DFT results

CaPd2SiP in I4mm by GGA-PBEsol => average volume per atom 16.6 Å^3/atom
NaCuClI in P3m1 by PET-OMat-S (machine-learned potential) => average volume per atom 29.4 Å^3/atom